Calculated properties

Fe2Ti3O8 (C2/m, No. 12)
functional: SOGGA
magnetic moment: 0.62 μB/atom